DFT results

When Br in place of one Si atom 2.7 Å below the Si-terminated hexagonal MoSi2(10-11) surface is calculated with RPBE on rescaled rev-vdW-DF2 geometries (remark: the same calculation in rev-vdW-DF2 missed its lab check on pure metals; metastable, as a structure with a displaced host atom lies lower), the ΔE for host + HBr(g) → host with Br replacing one Si + ½ H$_{2}$(g) + Si(s) is 4.25 eV and the segregation energy E$_{seg}$ with respect to the same type of site at a depth of 4.5 Å (negative if this site is favoured) is -0.61 eV.